Simulation summary

Compound & Symmetry & Case & Method & Remark & e²Qq/h (⁵⁵Mn) [MHz] \\
\hline
wurtzite gallium nitride & P6$_{3}$mc & manganese at the gallium position complexed with sulfur at the nitrogen position, charge +1, spin 2, about Cs symmetry, nucleus: Mn with 3 N at 1.90 to 1.97 Å and 1 S at 2.34 Å, part of the defect and with the most spin & DD-PBE0 on HSE06 geometries & not checked against measurements & -32.4 \\